Computed values

| Formula | Space group | System | Theory | Remark | ΔE_f [eV] |
|---|---|---|---|---|---|
| tetragonal InAlSb₂ | P4̄m2 | point defect Sb_{Al}⁰, 32 atoms per supercell, pure elements as reference | DFT (LDA) | doubtful: it includes the strain energy of another functional's geometry | 1.58 |
| In5GaPSb5 | Cm | neutral Sb vacancy (site 2 of 5), 36-atom cell, from the pure elements | DFT-HSE06 | doubtful: it includes the strain energy of another functional's geometry | 2.58 |
| Hf2ZrTiS8 | P3m1 | neutral S vacancy (site 5 of 8), 36-atom cell, from the pure elements | SevenNet-l3i5+D3(BJ) (machine-learned potential) | - | 3.51 |
| tetragonal ZrPd₁₄Au | P4/mmm | point defect Vac_{Pd}⁰ (site 1 of 5), 32 atoms per supercell, pure elements as reference | r2SCAN+SOC | doubtful: it includes the strain energy of another functional's geometry | 1.71 |
| orthorhombic Zr₅Ge₃ | Fmmm | point defect Hᵢ⁰, 32-atom supercell, Ge-rich conditions | DFT-PBEsol | - | -1.24 |
| monoclinic Mg₃Sn₅O₈ | Pm | point defect Vac_{Sn}⁰ (site 3 of 5), 32 atoms per supercell, pure elements as reference | r2SCAN+rVV10 | - | 2.15 |
| Hf2RuZn | P4/mmm | neutral Zn-on-Ru antisite, 32-atom cell, from the pure elements | DFT-PBEsol | - | 1.02 |
| orthorhombic V₄C₂Si | Cmcm | point defect Va_{C}⁰, 42 atoms per supercell, pure elements as reference | DFT-r2SCAN | - | 1.85 |